{"formula": "N₂H₄ on N(CH₃)₂/Mo(321) at a precoverage of 3.6 N(CH₃)₂/nm²", "case": "1.11 nm² surface supercell", "xc": "rev-vdW-DF2", "shortest bond from adsorbate N to surface Mo [Å]": 2.30, "longest N-H bond length within the adsorbate [Å]": 1.05, "N-N bond length within the adsorbate [Å]": 1.45}